Calculated properties

GeOsV (Cm, monoclinic) | GGA-PBE | magnetization M: 0.1 μB/atom